Calculated properties

Calculations on La₃RhPt₂In₃ (space group P31m) with r2SCAN+SOC yield a DOS near E_F (about ±0.4 eV) of 0.673 states/eV per atom.
With PBEsol, we obtain for Ir2Al3 (space group P-3m1) a DOS near E_F (about ±0.4 eV) of 0.481 states/eV per atom.
Calculations on a neutral Si monovacancy (VSi) (site 3 of 5) in Zr₂Ti₆Si₇Ge (space group Cm) (supercell of 32 atoms) with HSE06 yield a DOS near E_F (about ±0.4 eV) of 0.391 states/eV per atom.
Calculations on Zr substituting for Ti in TiTaN (space group P3m1) (16.7% Zr) with PBEsol yield a DOS near E_F (about ±0.4 eV) of 0.341 states/eV per atom.
Calculations on a substitutional Hf impurity at the Ca site (HfCa) in CaAg₂Sn (space group Pmmn) (site fraction 1/8) with N12 yield a DOS near E_F (about ±0.4 eV) of 0.275 states/eV per atom.
Calculations on TaVSi₂As₂ (space group P4mm) with MS-PBEl yield a DOS near E_F (about ±0.4 eV) of 0.249 states/eV per atom.
Calculations on P substituting for S (site 3 of 3) in Sn4S3Se3Te2 (space group Pm) (1 in 6) with r2SCAN+D3(BJ) yield a DOS near E_F (about ±0.4 eV) of 0.194 states/eV per atom.
With PBEsol, we obtain for Nb2MoRu (space group P4/mmm) a DOS near E_F (about ±0.4 eV) of 0.557 states/eV per atom.